According to HSE06, Al substituting for Ga in V2GaC [P63/mmc] (1 in 8) has a near-Fermi-level density of states (DOS, window half-width ≈ 0.4 eV) of 0.406 states/eV per atom.
At the GAM level, a neutral Nb-on-Ti antisite (site 1 of 3) in NbTi5Si6 [Immm] (24-atom cell, from the pure elements) (remark: doubtful: it includes the strain energy of another functional's geometry) shows a formation energy E_f of 0.1 eV.
According to HSE06, the (100) facet of PtNi6Zn2 [C2/m, #12] (11.3 Å film) (remark: doubtful: it includes the strain energy of another functional's geometry) has a γ_surf of 1.2 J/m2.
At the rVV10 level, the (0001) facet of Pd (palladium) [R-3m, #166] (13.6 Å film) shows a near-Fermi-level density of states (DOS, window half-width ≈ 0.2 eV) of 2.310 states/eV per atom.
According to GGA-PBEsol, a neutral vacant Hf site (site 3 of 3) in Hf3Nb3TiC7 [Cm, #8] (42-atom cell) has a near-Fermi-level density of states (DOS, window half-width ≈ 0.4 eV) of 0.293 states/eV per atom.
At the HSE06 level, the (11-20) surface of In2Al2AsSb3 [P3m1] (8.8 Å film) shows an E_vac − E_VBM of 5.3 eV.
According to GGA-PBEsol, CaRuPb2O6 [P21/c, #14] has a cell length a of 5.673 Å, a cell parameter along the b axis of 5.836 Å and a length of lattice vector c of 9.880 Å.
At the HSE06 level, Zn3V2O8 (trizinc divanadate) [R-3m, #166] shows a Hill shear modulus of 51.09 GPa, a polycrystalline Young's modulus (Hill) of 135.6 GPa, a stiffness matrix element C11 of 189.4 GPa, a stiffness matrix element C12 of 93.72 GPa, a stiffness matrix element C13 of 93.81 GPa and a stiffness matrix element C33 of 240.3 GPa.
According to MACE-MPA-0 (machine-learned potential), Sc6HfTi3N8 [Cm, #8] has an E_form of -1.7 eV/atom.
At the r²SCAN+SOC level, HgTl4S2 [P-1, #2] (remark: doubtful) shows an electron effective mass m* of 0.23 m0.
At the GGA-PBEsol level, N substituting for O (3-fold site) in Rb2H2SeO2Cl4 [Cmc21] (1 in 8) (remark: doubtful: the cell's symmetry or starting geometry may have kept it from a lower structure) shows an energy of substitution of 4.7 eV.
At the HSEsol level, a (010) thin film of Mn2Rh3Ge (about 13 Å thick (on the ordered crystal's own axes), with Fe for the outermost Mn) shows a total magnetic moment per atom of 1.6 Bohr magnetons per atom.
According to GGA-PBEsol, the (010) surface of CaBiO3 [P21/c] (12.0 Å film) has a calculated energy band gap of 1.8 eV.
According to GGA-PBEsol, Sc2HfZr3Al6 [Imm2, #44] has an E_form of -0.4 eV/atom.
At the AM05 level, the (010) facet of Y2PdCuAl4 [Amm2, #38] (4.2 Å film) shows a near-Fermi-level density of states (DOS, window half-width ≈ 0.2 eV) of 0.679 states/eV per atom.
At the HSE06 level, the neutral C interstitial in MgAu6Zn5 [C2/m, #12] (24-atom cell, from the pure elements) (remark: doubtful: it includes the strain energy of another functional's geometry) shows a formation energy E_f of 4.5 eV.